Calculated properties

clean Si(001)-(2×1) surface, εxx = εyy = −3.0%, neutral Pb atom on Si's site, 2.22 nm² cell by r²SCAN+rVV10 → mean Pb–host bond length ⟨d⟩ at a site in the outermost atomic layer 2.75 Å, ⟨d(Pb–host)⟩ for Pb in atomic layer 2 2.71 Å, d̄(Pb–host), third layer, inter-row site 2.58 Å, d̄(Pb–host), third layer, under-row site 2.78 Å, mean bond length of Pb to its host neighbors in the fourth layer, inter-row site 2.58 Å, average Pb–host bond length, fourth atomic layer, beneath a dimer row 2.56 Å